β1-AlCu3 (Fm-3m), +1% [111] uniaxial strain, lateral dimensions fixed by EAM (force field) => energy relative to the unstrained cell 1.096 meV/atom, uniaxial stress, positive in tension 2.935 GPa
Br6CdPb2 (P-31m), uniaxially strained by -1% along [11-20] by DFT-LDA => energy relative to the unstrained cell 0.229 meV/atom, uniaxial stress, positive in tension -0.246 GPa
SnMoS4, sheet, +0.8% biaxial strain in its plane by PET-MAD-S 1.6 (machine-learned potential) => energy relative to the unstrained cell 1.488 meV/atom, mean in-plane stress, positive in tension 0.851 N/m
Hf2Mn2Si4VZr (Cm), uniaxially strained by +1.6% along [010] by r2SCAN meta-GGA => energy relative to the unstrained cell 2.212 meV/atom, uniaxial stress, positive in tension 2.819 GPa
VMo8 (I4/mmm), +0.8% biaxial strain in the (001) plane by PET-OMat-S (machine-learned potential) => energy relative to the unstrained cell 2.886 meV/atom, mean in-plane stress, positive in tension 3.684 GPa
BiO2 (C2/c), -3% biaxial strain in the (100) plane by r2SCAN meta-GGA (remark: doubtful: two programs disagree under PBEsol) => energy relative to the unstrained cell 16.37 meV/atom
CrF6 (chromium hexafluoride) (R-3), (11-20) biaxial strain, ε = +0.75% by r2SCAN+rVV10 => energy relative to the unstrained cell -0.236 meV/atom, mean in-plane stress, positive in tension 0.353 GPa
B20 CoSi (P213), -1% uniaxial strain along [111] by HSE06 hybrid DFT => energy relative to the unstrained cell 1.192 meV/atom, uniaxial stress, positive in tension -3.091 GPa
LiNO3 (R-3c), +1.5% uniaxial strain along [1-100], other dimensions held by GGA-PBEsol => energy relative to the unstrained cell 0.290 meV/atom, uniaxial stress, positive in tension 1.456 GPa
wurtzite zinc sulfide, (11-20) biaxial strain, ε = -3% by Stillinger-Weber (force field) => energy relative to the unstrained cell 13.46 meV/atom, mean in-plane stress, positive in tension -4.115 GPa
ordered Sn0.625Si0.375 (P-4m2), strained +3.38% in shear between [110] and [001] by MACE-MPA-0 (machine-learned potential) => energy relative to the unstrained cell 1.988 meV/atom, shear stress 0.654 GPa
NZr6 (P-31m), +1% [11-20] uniaxial strain, lateral dimensions fixed by SevenNet-0 (machine-learned potential) => energy relative to the unstrained cell 0.620 meV/atom, uniaxial stress, positive in tension 0.938 GPa